{"compound": "PtCoNiCuRu4", "space_group": "No. 107", "method": "SevenNet-l3i5 (machine-learned potential)", "excess enthalpy over a mechanical mixture of P4mm PtNi2CuRu4 and P4mm PtCo2CuRu4 [meV/atom]": 5.467}